| compound | symmetry | case | functional | remark | result |
|---|---|---|---|---|---|
| the reaction Ni(acac)* → Ni* + acac* on Si-terminated NiSi2(111) | - | acac: acetylacetonate | r2SCAN+rVV10//rev-vdW-DF2 | the same calculation in rev-vdW-DF2 missed its lab check | E_a from the adsorbed reactant 0.28 eV |
| Mn diffusion along the symmetrical [1-10] tilt boundary (Σ = 3, (111) boundary plane) in body-centred cubic Mo | - | - | GGA-PBEsol | the same calculation in r2SCAN missed its lab check | segregation energy from the Mo lattice interior, most stable bulk site as reference (negative = stable segregation) -1.13 eV |
| Mg-doped layered hexagonal ZnS (50% of cation sites, layers held flat) | - | σ = 0, single SQS configuration, Zn24Mg24S48 | GGA-PBEsol | not checked against measurements | E − E_wz 180.2 meV per formula unit |
| system of two uncharged Ni atoms in free space | - | lowest state found, impact parameter b = 0, vs. E_cm | scalar-relativistic CCSD(T) | not checked against measurements | minimum approach distance at an energy of 10 eV 1.374 Å; minimum approach distance at an energy of 30 eV 1.178 Å; minimum approach distance at an energy of 100 eV 0.946 Å; minimum approach distance at an energy of 300 eV 0.732 Å; minimum approach distance at an energy of 1000 eV 0.526 Å; minimum approach distance at an energy of 3000 eV 0.377 Å |
| W(110) (clean) | - | band of the symmetric C-H stretch of CH2 bonded to C and Ru (2 modes per cell) at the reacting site after the step Ru(dmbd)(CO)3 → Ru(dmbd)(CO)2* + CO* (dmbd = 2,3-dimethylbutadiene), 1.1 nm² supercell | r2SCAN+rVV10 | such values missed their lab check in r2SCAN+rVV10; the product may have lower forms | intensity-weighted harmonic frequency ΣI_iω_i/ΣI_i 3118 cm-1; Morse-estimated fundamental ν_01 2992 cm-1; harmonic wavenumber after deuteration (H → D) 2266 cm-1 |
| Si3N4 on the polar faces of Al0.25Ga0.75N | - | N dangling bond (backed by two Si and one Al) (charge -1; 1.1 Å into the amorphous Si3N4 from the interface at the metal face (0001) of Al0.25Ga0.75N; nearest its centre are N at 0.0 Å, Si at 1.7 Å and Si at 1.7 Å) in a stack | PBEsol on HSE06 geometries | atoms' shifts narrowly missed their lab check; one small model of the interface | defect-induced N 1s core-level binding energy shift (initial-state approximation, mean of 2 atoms at 2.9 Å from the defect centre) -0.51 eV; defect-induced initial-state N 1s binding-energy shift for one atom 3.0 Å from the defect center (lower-valued of 2 site types at that distance) -0.64 eV; mean initial-state N 1s core-level shift (CLS) in binding energy due to the defect for 2 atoms at 3.0 Å from its centre (higher in value of 2 inequivalent sets there) -0.47 eV; defect-induced initial-state ΔE_B(Ga 2p) for one atom at a distance of 3.0 Å from the defect center -0.43 eV; defect-induced initial-state ΔE_B(Al 2p) for one atom at a distance of 3.3 Å from the defect center -0.41 eV; defect-induced initial-state ΔE_B(Si 2p) for one atom at a distance of 3.3 Å from the defect center -0.46 eV |
| In-Ga-Zn oxide (amorphous, 3:2:1 metal atomic ratio) | - | H atom (of a hydroxyl; nearest O at 0.973 and 2.23 Å; its O has Ga at 1.93 Å (which has 4 O), In at 2.33 Å (6 O), In at 2.60 Å (6 O)) at interstitial H (charge +1; as a hydroxyl; nearest metals Ga at 2.4 Å, Zn at 2.7 Å, In at 2.7 Å, Ga at 2.8 Å and In at 3.2 Å) | r2SCAN meta-GGA | such values missed their lab check, which had only other elements; a learned potential made the glass | ²H quadrupole coupling C_Q (eQV_zz/h) 0.278 MHz; EFG asymmetry parameter η 0.04 |
| 4H-SiC | P63mc | Be on Si's site next to P on C's site, in its lowest form at each charge | r2SCAN meta-GGA | not checked against measurements | lowest principal value of the defect elastic dipole, q = -1, Fermi energy at the valence-band maximum (expansion positive) 11.1 eV; middle eigenvalue of the elastic dipole tensor, charge state -1, E_F at the valence band maximum (positive for lattice expansion) 12.2 eV; elastic dipole tensor, max. principal value (q = -1, E_F at VBM, > 0 for expansion) 16.3 eV |
| bare NiAl(110) | - | ordered monolayer of the amine C12H27N (R-NH2 → RNH2*, R = dodecyl) | rev-vdW-DF2 | this kind of calculation missed its lab check | grafting density that minimizes the energy per molecule (candidates 3.46 and 4.33) 3.46 molecules/nm² |
| β-Si3N4 | P6_3/m | point defect Re_Si, charge +2, spin 1/2, about Cs symmetry, nucleus: Si with 4 N at 1.70 to 1.78 Å, 3.03 Å from the atom with the most spin, mean of 2 alike | PBEsol on HSE06 geometries | - | integrated spin magnetization in the atom's Voronoi volume 0.011 electrons |
| amorphous In-Ga-Zn oxide (In:Ga:Zn = 2:1:2) | - | Ga atom (bonded to 4 O; 3.74 Å from the defect) at an O vacancy holding one H (charge +1; as H on metal; the missing O was bonded to 2 In and 1 Zn; nearest metals In at 2.1 Å, Zn at 2.5 Å, Zn at 2.6 Å, In at 2.7 Å and Zn at 3.2 Å) | r2SCAN meta-GGA | not checked against measurements; a learned potential made the glass; without the cell's charged background, about 0.2 eV higher per unit of positive charge; with the core hole its sign may differ | ΔE_B(Ga 1s, initial state) with respect to the pristine-film Ga average -0.14 eV; Ga 1s binding energy shift without final-state effects, relative to the same atom in the absence of the defect -0.02 eV |
| amorphous InZnO_x (In/Zn = 1/2) | - | O atom (neighbours Zn at 1.96 Å (which has 4 O), Zn at 2.00 Å (4 O), Zn at 2.04 Å (4 O), In at 2.30 Å (6 O)), melt-quench model no. 2, without defects, 1 eV smearing, energy calibration from the experimental ZnO peak position | LAK with a full core hole on r2SCAN geometries | such values missed their lab check; a learned potential made the glass | oxygen K-edge XAS onset (0.25 Mb cross-section threshold) 531.76 eV; spectral centroid E_c of the oxygen K-edge absorption in the range 528 to 548 eV 538.00 eV; O K-edge XAS peak position (1st of 3 peaks) 534.1 eV; energy position of oxygen K-edge XANES peak 2 of 3 536.5 eV; energy of the 3rd of 3 peaks in the O K-edge XAS spectrum 543.5 eV |
| amorphous Ga-Zn oxide (Ga:Zn = 1:5) | - | O atom (bonded to 4 Zn at 1.96 to 2.01 Å), defect-free, quenched sample 6 | r2SCAN with semicore states | such values missed their lab check; a learned potential made the glass | ¹⁷O quadrupole coupling C_Q (eQV_zz/h) 2.00 MHz |
| Ni2Al3 | P-3m1 | Os solute, rich limits from the elemental reference phases or the onset of spontaneous vacancy formation, neglecting secondary compound phases | r2SCAN meta-GGA | this method missed its lab check | activation energy for Ni-vacancy-mediated diffusion at equilibrium under Ni-rich conditions, referenced to the most stable site 4.88 eV; equilibrium activation energy for diffusion by the Ni vacancy mechanism, relative to its most stable site (Al-rich limit) 3.29 eV |
| Ge–O bond rupture upon HF2⁻ attack on the Ge-silicate model compound GeF3-OSi(OH)3 in aqueous media | - | plus 3 explicit H2O, etchant conc. 1 M, proceeding associatively | LC-ωPBE-D3(BJ)/SMD//B3LYP-D4 | this method missed its lab check | product-complex free energy at 25 °C, referenced to the free reactants -86.3 kJ/mol |
| NbAl3 | I4/mmm | In migration by the vacancy mechanism, on Al's site, paired with a vacancy of Al | optB86b-vdW on r2SCAN geometries | the same calculation in r2SCAN missed its lab check | extrinsic diffusion activation energy (fixed vacancy concentration) 0.69 eV |
| InAl3As4 | P-43m | Pt on In's site, an ordered alloy | HSE06 hybrid DFT | - | maximum stable charge state 1 e |
| Ru | P6_3/mmc | randomly distributed Br_Ru substitutional defects, c = 3.1/100 per lattice site, no phonons, direction-averaged | r2SCAN + Kubo-Greenwood on PBEsol geometries | - | ρ_res 30.8 μΩ·cm; residual electrical resistivity normalized by defect concentration 9.9 μΩ cm per % of sites |
| HI* dissociation into H* and I* on PF3-covered Rh(111) (PF3 coverage 3.0 nm⁻²) | - | 1.01 nm² surface supercell | harmonic transition-state theory on RPBE//rev-vdW-DF2 | any barrier to entering the layer is left out; the saddle is mainly another motion than the bond's breaking | log10 of the reactive sticking probability at 300 °C, assuming no blocking by the layer -1.8 |
| gas-phase dissociative ionization e⁻ + HfCp(NMe2)3 → HfCp(NMe2)2 + NMe2⁺ (rearranged) + 2 e⁻ | - | - | r2SCAN-D4//ωB97X-D3(BJ) | not checked against measurements | minimum energy thermochemically required for the reaction at 0 K 9.64 eV |
| HfO2 | Pca21 | La on Hf's site next to Ta on Hf's site, charge +1, spin 1/2, about C1 symmetry, nucleus: Hf with 7 O at 2.03 to 2.28 Å, 4.0 Å from the atom with the most spin | r2SCAN on HSE06 geometries | a lower, rearranged state exists; the electron may be partly the host's own; the isotropic part lacks core polarization | isotropic component of the ¹⁷⁷Hf hyperfine tensor 10.7 MHz; axial part (A∥ − A_iso)/2 of the ¹⁷⁷Hf hyperfine tensor 5.03 MHz |
| the second transition state in the aqueous cleavage of the Si-N bond of Si(NH2)(OH)2-NHSiH3 (a cluster model of silicon nitride) by HF2⁻ with NH4⁺ | - | 3 further explicit waters, etchant at 1 mol/L, its parts already together, associative path; at this point: H transfer | B3LYP-D4/C-PCM | - | Si–N_LG distance (LG: leaving group) 1.893 Å; magnitude of the imaginary wavenumber 979 cm-1 |
| orthorhombic (Pca2_1) Hf0.5Zr0.5O2(001) ferroelectric capacitor with W(110) electrodes at zero bias | - | 8-cation-plane film, ordered cation arrangement, bcc W electrodes strained in-plane to match the film, sharp interfaces, single domain, P referenced to the cubic fluorite phase and pointing up, O interstitial between cation planes 6 and 7 counted from the bottom, 1 per 79 Å², charge-neutral supercell | RPBE on r2SCAN+rVV10 geometries | not checked against measurements; the added atom left the layer that it was put in | uncorrected formation energy of the extra O referenced to O2 at 0 K -1.74 eV |
| H substituted for one Ti atom 0.2 Å below the TiN(100) surface | - | H at the vacancy edge, cost of creating the vacancy included | rev-vdW-DF2 | this method missed its lab check on pure metals | ΔE_sub for H replacing Ti, gas-phase ½ H2 and solid Ti references 3.57 eV |